hcp Ru (P6<sub>3</sub>/mmc), (10-10) in-plane biaxial strain of +2.25% / PBE / minimum optical phonon frequency ω<sub>min</sub> at the Γ point (imaginary modes negative) 180.5 cm-1
layered hexagonal AlN (P6<sub>3</sub>/mmc), (10-10) in-plane biaxial strain of -0.75% / r2SCAN / minimum optical phonon frequency ω<sub>min</sub> at the Γ point (imaginary modes negative) 298.8 cm-1 / orientationally averaged electronic relative permittivity ε<sub>r</sub>,∞ 4.288 / long-wavelength index of refraction (isotropic average) 2.071; vs observed: unstrained AlN (P63mc): electronic permittivity = 4.6; unstrained AlN (phase not stated): refractive index = 2.2 (single crystal, approximate, nearly constant over 400-600 nm)
SnGe2O6 (C2/c), +1% biaxial strain in the (001) plane, other dimensions held / PET-MAD-S 1.6 (machine-learned potential) / minimum optical phonon frequency ω<sub>min</sub> at the Γ point (imaginary modes negative) 73.65 cm-1
Na3PO4 (I-42m) / LDA / minimum optical phonon frequency ω<sub>min</sub> at the Γ point (imaginary modes negative) 119.1 cm-1
Ni<sub>3</sub>Cu<sub>3</sub>Sn<sub>2</sub> (R-3m) / MACE-MPA-0 (machine-learned potential) / minimum optical phonon frequency ω<sub>min</sub> at the Γ point (imaginary modes negative) 57.22 cm-1
cubic Laves phase YAl<sub>2</sub>, (001) in-plane biaxial strain of +1% / PET-MAD-S 1.6 (machine-learned potential) / minimum optical phonon frequency ω<sub>min</sub> at the Γ point (imaginary modes negative) 140.2 cm-1
LaPd<sub>2</sub>Al<sub>3</sub> (P6/mmm) / PBEsol / minimum optical phonon frequency ω<sub>min</sub> at the Γ point (imaginary modes negative) 112.9 cm-1
CuCoAl2 (P4/mmm) / LDA / minimum optical phonon frequency ω<sub>min</sub> at the Γ point (imaginary modes negative) 158.7 cm-1
Ag<sub>2</sub>I<sub>3</sub> (R-3c) / PET-OMAD-S (machine-learned potential) / minimum optical phonon frequency ω<sub>min</sub> at the Γ point (imaginary modes negative) 42.92 cm-1
NiSi<sub>2</sub> (Fm-3m) / optB88-vdW / minimum optical phonon frequency ω<sub>min</sub> at the Γ point (imaginary modes negative) 299.4 cm-1
HfMoN<sub>2</sub> (P-3m1) / PBE / minimum optical phonon frequency ω<sub>min</sub> at the Γ point (imaginary modes negative) 148.8 cm-1
InGaN2 (P3m1), -2% biaxial strain in the (0001) plane / GFN1-xTB (tight binding) / minimum optical phonon frequency ω<sub>min</sub> at the Γ point (imaginary modes negative) 78.57 cm-1